| Compound | Case | Method | Remark | Result |
|---|---|---|---|---|
| the reaction MoBr4(g) + 4 SiH4(g) → MoSi2(s) + 2 SiBr2(g) + 8 H2(g) | - | r2SCAN+rVV10//rev-vdW-DF2 | this method missed its lab check, putting depositions too far uphill | electronic reaction energy -0.50 eV; reaction free energy with each gas at 1 bar (200 °C) -3.43 eV; reaction free energy with each gas at 1 bar (300 °C) -3.98 eV; reaction free energy with each gas at 1 bar (400 °C) -4.54 eV |
| CuI on Cu(111) | - | rev-vdW-DF2 | this method missed its lab check on binding energies | harmonic free energy of adsorption at 10 Pa (200 °C) -1.41 eV; harmonic free energy of adsorption at 10 Pa (300 °C) -1.18 eV; harmonic free energy of adsorption at 10 Pa (400 °C) -0.94 eV |
| reaction NbF4(NCO)⁺(g) → NbF3(NCO)(g) + F⁺(g) | - | ωB97M-V//ωB97X-D3(BJ) | not checked against measurements | dissociation energy at 0 K 11.82 eV |
| initially bare Si0.5Ge0.5(100), with buckled dimers (p(2×2)), after adsorbing 3.3 F per nm² | removal of one surface atom as GeF4(g), surface unit cell of 1.23 nm² | rev-vdW-DF2//r2SCAN+rVV10 | not checked against measurements; an upper bound; one random arrangement of the alloy | removal energy (at the easiest site found, with any ligands taken from the surface) 7.37 eV |
| corundum (alumina) | Ru substitutional on Al, spin magnetic moments of 1 and 0 μB in charge states -4 and -5, respectively | DD-r2SCAN | one charge is never the lowest (negative U); an unsure charge correction; such values missed their lab check | vertical photoionization energy (electron release from charge -5) 2.73 eV; vertical emission energy if radiative (hole capture at charge -5) 7.42 eV |
| surface reaction RuO3(OH)(ads) + H(ads) → RuO3(ads) + H2O(ads) on Ru(10-15) | - | r2SCAN+rVV10//rev-vdW-DF2 | the same calculation in rev-vdW-DF2 missed its lab check; the saddle is only one stage's, and another may be higher; DFT didn't follow the whole path | activation barrier from the separately adsorbed reactants 1.30 eV |
| gaseous TaF2(OH) | name: difluoro(hydroxo)tantalum | ωB97M-V//ωB97X-D3(BJ) | - | ground-state spin multiplicity 1 |
| a-GaZnO (Ga:Zn = 1:1) | Zn atom (neighbours O at 1.94, 1.94, 1.98 and 2.15 Å; H at 1.87 Å; nearest metal Ga at 2.98 Å; 1.87 Å from the defect) at interstitial H (charge 0; as H on metal; nearest metals Zn at 1.8 Å, Zn at 1.9 Å, Zn at 3.0 Å, Ga at 3.2 Å and Zn at 3.3 Å) | r²SCAN | a learned potential made the glass; the structure isn't a minimum in HSE06; the isotropic part lacks core polarization; this form is never the stable one in HSE06 | isotropic ⁶⁷Zn hyperfine coupling -45.4 MHz; principal ⁶⁷Zn hyperfine value (smallest in size) -31.5 MHz; principal ⁶⁷Zn hyperfine value (middle in size) -44.4 MHz; principal ⁶⁷Zn hyperfine value (largest in size) -60.2 MHz |